{"formula": "OH/H-terminated AlN(10-10) (one OH on each top-layer Al, one H on each top-layer N)", "case": "Al atom (bonded to 3 C, and to O of the surface) of intact adsorbed AlMe3, surface coverage 1.08 nm⁻²", "xc": "r2SCAN ΔSCF on r2SCAN+rVV10 geometries", "remark": "not checked against measurements; the surface is metastable, as it has a lower form", "E_B(Al 2p3/2) − E_B(Al 2p3/2, Al bonded to 3 C in gaseous AlMe3) [eV]": -2.43, "ΔE_IS(Al 2p3/2) relative to Al bonded to 3 C in gaseous AlMe3 [eV]": -1.27, "final-state (screening) contribution to the Al 2p3/2 core-level shift relative to Al bonded to 3 C in gaseous AlMe3 [eV]": -1.16}
{"formula": "bare α-Al2O3(0001)", "case": "surface Al atom (bonded to 3 O, and to C of the adsorbate; 0.4 Å above the adsorbate-free surface's top heavy atom) beside intact adsorbed CH2, coverage 0.73 per nm²", "xc": "r2SCAN ΔSCF on r2SCAN+rVV10 geometries", "ΔBE(Al 2p3/2) vs. the substrate peak [eV]": -0.33, "initial-state contribution to the Al 2p3/2 core-level shift relative to the substrate peak [eV]": -0.64, "ΔBE_final(Al 2p3/2) vs. substrate peak [eV]": 0.31}